LaGdCuTiO₆ (P2₁, no. 4) by HSE06, on the structure from r2SCAN+U => ε∞ 4.95